According to r2SCAN+rVV10, ferroelectric orthorhombic (Pca2_1) Hf0.5Zr0.5O2(111) sandwiched between short-circuited Rh(111) electrodes (6 cation planes thick, ordered alloy, fcc Rh strained to fit the film, abrupt single-domain model, polarization counted from cubic fluorite, with 1/2 O removed for each outermost cation at its top interface, polarized away from the top interface, at the interface that the polarization points away from) (remark: not checked against measurements) has an interfacial Hf–Rh contact density (Hf in the film, Rh in the electrode) of 15.5 per nm², a closest Hf(film)···Rh(electrode) contact of 2.70 Å and a mean contact distance between the film's hafnium and the electrode's rhodium atoms of 3.09 Å.